First-principles data

compound & symmetry & system & method & result \\
\hline
α-GaF3 & - & substitutional Cd impurity at the Ga site (Cd(Ga)), 1 in 8 & GGA-PBE & lattice constant a 5.130 Å; lattice constant c 13.59 Å; mean distance from the doped site to its 6 nearest neighbours 2.145 Å; change in volume per atom 2.954 % \\
1T-PtSe2 & - & substitutional P impurity at the Se site (P(Se)), 1 in 18 & PBE+D3(BJ) & lattice constant a 3.763 Å; lattice constant c 4.794 Å; mean distance from the doped site to its 3 nearest neighbours 2.417 Å; change in volume per atom -1.151 % \\
GeSi5C5Sn & P3m1 & substitutional Ga impurity at the Si site (Ga(Si)) (site 1 of 5), 1 in 15 & GGA-PBEsol & lattice constant a 3.240 Å; lattice constant c 16.73 Å; mean distance from the doped site to its 4 nearest neighbours 2.072 Å; change in volume per atom 1.238 % \\
4H-PbI2 & P63mc & substitutional Cu impurity at the Pb site (Cu(Pb)), 1 in 8 & PBE+D3(BJ) & lattice constant a 4.502 Å; lattice constant c 13.90 Å; mean distance from the doped site to its 6 nearest neighbours 2.928 Å; change in volume per atom -3.082 % \\